Computed values

Compound	Symmetry	Case	Functional	Result
Rb3NbO8	#121	-1.5% (100) biaxial strain, out-of-plane dimension fixed	r²SCAN	conduction-band effective mass 2.28 m0
Al2SbAs	#115	-	SevenNet-0 (machine-learned potential)	B_0 56 GPa